PtRhSc2 in P4/mmm; DFT (PBEsol); bulk modulus K: 152 GPa
Ti2YN3 in P-3m1; PET-OMat-S (machine-learned potential); bulk modulus K: 219 GPa